Calculated properties

DFT-r2SCAN run on K3CmV2O8 in P21/m, monoclinic finished: average volume per atom = 15.7 Å³/atom
r2SCAN+rVV10 run on C14H20FNOS in P21 finished: average volume per atom = 8.7 Å³/atom
r2SCAN+rVV10 run on Sr4PbTe5 in I4/mmm, tetragonal finished: average volume per atom = 36.5 Å³/atom
DFT-r2SCAN run on Gd3In in Pm-3m, cubic finished: average volume per atom = 29.2 Å³/atom
DFT-r2SCAN run on NiCu14Au in Amm2, orthorhombic finished: average volume per atom = 11.8 Å³/atom
r2SCAN+rVV10 run on AuSe6Br2 in P-1, triclinic finished: average volume per atom = 27.1 Å³/atom
DFT-r2SCAN run on In12Sn3Sb in P4/mmm finished: average volume per atom = 26.9 Å³/atom
r2SCAN+rVV10 run on Au2GaTa2Se4 in P3m1, trigonal finished: average volume per atom = 20.8 Å³/atom